Computed values

MnIr4CuGa2 (space group P4/mmm); r²SCAN; Mn 3d electron count per atom (filled states) 5.5; centre of gravity of the occupied Mn 3d states with respect to the Fermi energy -3.05 eV; Ir 5d electron count per atom (filled states) 8.1; centre of gravity of the occupied Ir 5d states with respect to the Fermi energy -3.07 eV; Cu 3d electron count per atom (filled states) 9.7; centre of gravity of the occupied Cu 3d states with respect to the Fermi energy -2.61 eV
Nb4Mo3Mn (space group P4/mmm); r²SCAN; Nb-4d N(E_F) per eV per Nb atom 0.43; Mo-4d N(E_F) per eV per Mo atom 0.52; Mn-3d N(E_F) per eV per Mn atom 0.69
GaSBr (space group Pmn2_1); r²SCAN+rVV10 shifted to the HSE06 gap; static refractive index n(0) 2.14; high-frequency dielectric constant ε_∞ 4.58; n at 589 nm 2.22; double refraction at long wavelengths 0.025; birefringence Δn at 589 nm 0.027; reciprocal dispersive power 20
hexagonal Y3Ge5 (space group P-62c); r²SCAN; V/N 21 Å^3/atom
Y2InCl7 (space group Pnma); r²SCAN+rVV10 shifted to the HSE06 gap; static refractive index n(0) 1.90; high-frequency dielectric constant ε_∞ 3.62; n at 589 nm 1.95; double refraction at long wavelengths 0.034; birefringence Δn at 589 nm 0.036; reciprocal dispersive power 27
ZrTiAl (space group Cmcm); r²SCAN (remark: With all its spins parallel, the crystal lies 9.9 meV per spin above this order in r2SCAN, which is far less than in the model. So its spins don't follow the model, and none of these values can be relied on); average on-site plus induced spin moment μ_s per Ti 0.47 Bohr magnetons
La2Bi2O7 (space group P2_1); r²SCAN with spin–orbit coupling; SOC-corrected r2SCAN band gap 0.88 eV
Sc6As2PTe3 (space group C2/m); r²SCAN; absorption cross section per particle volume (C_abs/V) for a small sphere immersed in water, 400 to 700 nm 12 μm²/μm³; absorption cross section per particle volume (C_abs/V) for a small sphere immersed in water, 700 to 1350 nm 9.7 μm²/μm³